TaNbSe8 in P422 by MACE-MPA-0 (machine-learned potential) → bulk modulus K 51 GPa
Zn5HgS6 in P3m1, trigonal by PET-OMat-S (machine-learned potential) → bulk modulus K 65 GPa
Pb3Sn in P-4m2, tetragonal by PET-MAD-S 1.6 (machine-learned potential) → bulk modulus K 34 GPa
Li5AlN2Te in P4/mmm, tetragonal by LDA → bulk modulus K 48 GPa
MgCdWGeO6 in R3, rhombohedral by PET-OMat-S (machine-learned potential) → bulk modulus K 103 GPa
ScGaN2 in P4/mmm by PBE → bulk modulus K 192 GPa
LiSbS3 in R3c, rhombohedral by PET-OMAD-S+D3(BJ) (machine-learned potential) → bulk modulus K 54 GPa
ordered Zr0.5Hf0.5Si2 in P2/c, monoclinic by SevenNet-0 (machine-learned potential) → bulk modulus K 130 GPa
W3Ta in P2/m by PET-MAD-S 1.6 (machine-learned potential) → bulk modulus K 211 GPa
ordered Ga0.6Al0.4P0.2As0.8 in R3m, rhombohedral by MACE-MPA-0+D3(BJ) (machine-learned potential) → bulk modulus K 83 GPa
AgScOS in P3m1, trigonal by MACE-MPA-0 (machine-learned potential) → bulk modulus K 71 GPa
Y4PO4I in C2/m, monoclinic by MACE-MPA-0 (machine-learned potential) → bulk modulus K 81 GPa